Calculated properties

With r2SCAN on HSE06 geometries, we obtain for Bi at the Hf position (Bi_{Hf}) in monoclinic hafnium oxide (#14) (charge 0, spin 1/2, about C1 symmetry, nucleus: O with 3 Hf at 2.11 to 2.24 Å and 1 Bi at 2.33 Å, 2.33 Å from the atom with the most spin) (remark: this charge is never the stable one; in a test radical the isotropic part was over 25% off the all-electron value) an isotropic ¹⁷O hyperfine constant A_iso of -31.2 MHz and a ¹⁷O anisotropic hfi parameter (A∥ − a)/2 of -10.5 MHz.

With r2SCAN on HSE06 geometries, we obtain for Mg on Al's site next to Y on Al's site in α-Al2O3 (R-3c) (charge 0, spin 1/2, about C1 symmetry, nucleus: O with 3 Al at 1.87 to 1.97 Å and 1 Mg at 2.30 Å, with the most spin) (remark: in a test radical the isotropic part was over 25% off the all-electron value) an isotropic ¹⁷O hyperfine constant A_iso of -77.4 MHz and a ¹⁷O anisotropic hfi parameter (A∥ − a)/2 of -86.6 MHz.

Calculations on Ta at the Zr position neighboring Mg at the Zr position (Ta_{Zr}–Mg_{Zr}) in monoclinic zirconia (charge 0, spin 1/2, about C1 symmetry, nucleus: O with 3 Zr at 2.06 to 2.22 Å, 2.64 Å from the atom with the most spin) with DD-PBE0 on HSE06 geometries (remark: this charge is never the stable one) yield an isotropic ¹⁷O hyperfine constant A_iso of -14.0 MHz, a ¹⁷O anisotropic hfi parameter (A∥ − a)/2 of -11.5 MHz, a ¹⁷O quadrupolar coupling constant CQ of -1.48 MHz and a N↑ − N↓ in the atom's Voronoi cell of 0.067 electrons.

With hybrid DFT (HSE06), we obtain for Al on Hf's site next to Al on Hf's site in HfZrO4 (Pc) (polar orthorhombic phase, Hf and Zr in alternate (001) planes, charge -1, spin 1/2, about C1 symmetry, nucleus: O with 1 Al at 1.86 Å, 1 Zr at 2.17 Å and 1 Hf at 2.26 Å, 2.86 Å from the atom with the most spin) (remark: this charge is never the stable one) an isotropic ¹⁷O hyperfine constant A_iso of -6.17 MHz, a ¹⁷O anisotropic hfi parameter (A∥ − a)/2 of -5.46 MHz, a ¹⁷O quadrupolar coupling constant CQ of 2.53 MHz, a η of 0.89, a N↑ − N↓ in the atom's Voronoi cell of 0.030 electrons and a spin-up minus spin-down s occupation in the atom's PAW sphere of 0.001 electrons.